Computed values

Crystal, Space group, Case, Method, Work function Φ [eV], experimental value
Y5RhAu4 intermetallic, P4/mmm, "(110) surface plane, 5.0 Å film", DFT (LDA), 2.89, -
hafnium tin sulfide HfSn2S6, -, "bismuth dopant on a tin site in a sheet, 1 in 8", DFT-PBEsol, 6.55, -
Te, Pm-3m, "(311) surface, 10.5 Å film", HSE12s+SOC, 4.97, "Te (A8, P3121): work function = 4.76 eV (photoelectric)"
Hf4O, -, "(010) film, about 14 Å thick, with Sn for the outermost Hf", rev-vdW-DF2, 4.41, -